| compound | space group | theory | calculated energy band gap [eV] | lab value |
|---|---|---|---|---|
| orthorhombic Rh2Te2Y7 | Imm2 | r²SCAN | 0.00 | - |
| orpiment (As2S3) | - | HSE06 | 2.72 | band gap = 2.5 eV (monoclinic) |